Calculated properties

TiN(111) slab capped by a complete layer of NH in place of the next N plane, adsorbed product of the step N-TiCl3* + H → N-TiCl2* + HCl (earlier: TiCl4 binds at N-H and loses Cl as HCl), coverage = 1.08/nm2 by r²SCAN on r²SCAN+rVV10 geometries (remark: an idealized termination; the product may have lower forms) -> electron work function (EWF) with adsorbate 4.65 eV
Pt(111) with a quarter monolayer of O adsorbed at fcc hollows in a (2×2) pattern, reacted acetic acid (split into C2H3O (on O and Pt) and OH (on Pt)), coverage = 0.94/nm2 by r²SCAN on r²SCAN+rVV10 geometries (remark: other products may be lower) -> electron work function (EWF) with adsorbate 5.28 eV
clean Cu(111), reacted SnH4 (split into H2Sn (on Cu) and 2 × H (on Cu)), coverage = 1.14/nm2 by r²SCAN on r²SCAN+rVV10 geometries (remark: other products may be lower) -> electron work function (EWF) with adsorbate 4.74 eV